DFT results

| Compound | System | Functional | Ground-state partial charge on O from Bader analysis [e] | Atoms-in-molecules (AIM) charge on O with the core vacancy present and its charge counted [e] |
|---|---|---|---|---|
| low-cristobalite SiO2 (101) facet terminated by single silanols at 4.9/nm² | surface O atom (bonded to H and Si, and to Nb of the adsorbate; donating an H bond to O; level with the adsorbate-free surface's top heavy atom) beside intact adsorbed NbF5, coverage 0.61 per nm² | r²SCAN on r²SCAN+rVV10 geometries | -1.47 | -1.04 |